{"formula": "TaV2Te6", "sg": "C2/m", "xc": "r2SCAN+rVV10", "plasma energy [eV]": 1.53, "root-mean-square Fermi velocity [×10⁵ m/s]": 2.46, "ρ·λ [×10⁻¹⁶ Ω m²]": 58.3, "lowest free-carrier plasma energy [eV]": 0.85, "maximum plasma frequency [eV]": 2.26, "best-axis ρλ [×10⁻¹⁶ Ω m²]": 27.4}
{"formula": "Tl2SnTe5", "sg": "I4/mcm", "xc": "r2SCAN+rVV10", "plasma energy [eV]": 0.28, "root-mean-square Fermi velocity [×10⁵ m/s]": 2.57, "lowest free-carrier plasma energy [eV]": 0.25, "maximum plasma frequency [eV]": 0.33}